Simulation summary

## baddeleyite-type HfO2, W–Ca defect pair (W_{Hf}–Ca_{Hf}), charge -2, spin 1, about C1 symmetry, nucleus: Hf with 7 O at 1.97 to 2.30 Å, 3.39 Å from the atom with the most spin
PBEsol on HSE06 geometries results
remark: hardly checked against measurements for such a metal; the isotropic part lacks core polarization
¹⁷⁷Hf isotropic hyperfine parameter a_iso: 4.10 MHz
¹⁷⁷Hf anisotropic hyperfine parameter b (A∥ = a + 2b): 0.59 MHz